Simulation summary

hexagonal Ta2BP (P6_3/mmc, no. 194), neutral P self-interstitial (P_i), 32-atom host supercell by r2SCAN => maximum host-atom displacement Δr_max 2.847 Å
monoclinic Pt3Si(010), 11.7-Å-thick slab by r²SCAN+SOC => workfunction 5.14 eV
hexagonal MgLaSn (P6_3/mmc, no. 194), neutral Mg monovacancy (V_Mg), 36-atom host supercell by r2SCAN => electronic density of states near the Fermi level (within about 0.4 eV) 0.501 states/eV per atom
NaAg3ZrSe4 (P-43m) by MACE-MPA-0 (machine-learned potential) => bulk modulus B_0 30 GPa